r2SCAN+rVV10 predicts that S-Sb-As glass (32 at.% Sb and 28 at.% As, balance S) (remark: a learned potential made the glass) has a Born effective charge averaged over As atoms of 0.09 e, a Born effective charge averaged over S atoms of -2.15 e and a Born effective charge averaged over Sb atoms of 2.55 e.
r2SCAN meta-GGA predicts that amorphous Fe72B17Zr11 (remark: a learned potential made the glass) has a harmonic vibrational heat capacity per unit mass at 500 K of 0.452 J/(g K) and a harmonic vibrational heat capacity per unit mass at 600 K of 0.459 J/(g K).